Simulation summary

Compound, Space group, Case, Method, Remark, Result
HfIrAl5, P4/mmm, "neutral Ir-on-Al antisite (11-fold site), 56-atom cell, from the pure elements", PET-OMat-S (machine-learned potential), -, E_form -0.31 eV
barium gallium oxide Ba4GaO, "Pmn21, No. 31", "(100) surface, 10.6 Å film", HSE06, -, work function Φ 1.85 eV
intermetallic Ni3Cu2Ga(010) surface, "Cmmm, No. 65", 10.9 Å film, HSE06, -, DOS within ~0.2 eV of EF 0.265 states/eV per atom
Ba4P2O(110) surface, "Cmce, No. 64", 9.7 Å film, HSE06, -, calculated E_gap 1.41 eV
intermetallic YPd2Zn4(100) surface, "P42/mnm, No. 136", 3.7 Å film, LDA, doubtful: it includes the strain energy of another functional's geometry, surface energy σ 1.61 J/m2
intermetallic SrRhZn, "P4/nmm, No. 129", -, TM, -, DOS within ~0.2 eV of EF 0.470 states/eV per atom
YI3, -, "Hf substituting for Y in a sheet, 1 in 8", HLE16, -, M_tot per cell 1 Bohr magnetons; maximum spin magnetic moment on a single atom 0.913 Bohr magnetons
Zr8In2C3N3, P-3m1, "W substituting for Zr (next to 6 C), 1 in 24", MACE-MPA-0 (machine-learned potential), -, substitution energy E_sub 1.58 eV
intermetallic Mg3Ga, -, "slab model of the (111) surface, about 12 Å thick, with In for the outermost Ga", LDA, -, work function Φ 3.95 eV
ordered InP0.75As0.25(11-20) surface, "R3m, No. 160", 8.4 Å film, PBEsol, -, calculated E_gap 1.16 eV
intermetallic TaMo, -, "slab model of the (001) surface, about 11 Å thick ({110} on the underlying cubic axes), with Nb for the outermost Ta", r2SCAN, -, DOS within ~0.2 eV of EF 0.736 states/eV per atom
Ba2CaLa3Ge3Sn3, "C2, No. 5", -, SevenNet-0 (machine-learned potential), -, average volume per atom 32.0 A^3/atom
GeI2, "P63mc, No. 186", "substitutional Ga impurity at the Ge site (Ga_Ge), 1 in 8", r2SCAN+rVV10, -, substitution energy E_sub 0.02 eV
ZrMoN2, P31m, "neutral Zr-on-Mo antisite (6-fold site), 36-atom cell", r2SCAN, -, mean outward displacement of first-shell atoms from the defect site 0.066 Å; largest displacement of a host atom 0.078 Å
titanium vanadium silicide TiVSi4, "C2/m, No. 12", "(001) surface, 14.2 Å film", r2SCAN, -, work function Φ 4.35 eV
Fe(11-20) surface, "P6/mmm, No. 191", 9.5 Å film, PBEsol, doubtful, mean distance to the closest neighbouring atom 2.287 Å; film thickness (nucleus to nucleus) 7.929 Å; minimum atomic pair distance r_min 2.207 Å